DFT results

Within HISS, N on O's site with added H near the interface of amorphous Al2O3 on bixbyite In2O3(001) (0.1 Å into the bixbyite In2O3 from interface 1) (remark: one site in one model; includes a wider rearrangement of the stack; not checked against measurements) is found to have a ΔE_r (exothermic if negative) for passivation with H2 molecules as the atom source or sink, at ε_F = midgap of In2O3 (bixbyite) of -1.89 eV.